Calculated properties

[PBEsol + Landauer transport] Ta solute at the Σ19(116)[1-10] symmetric tilt GB in bcc Mo, dopant on Mo site, 1.63 dopant atoms/nm² (remark: the same calculation in r2SCAN missed its lab check on pure metals' clean boundaries; may not be converged): additional specific resistance due to the solute = -0.035 fΩ m², area-specific resistance = 0.785 fΩ m², ⟨R⟩, average electron reflection probability = 49.9 %, conductance per area from the Landauer formula = 0.6365 ×10¹⁵ S/m²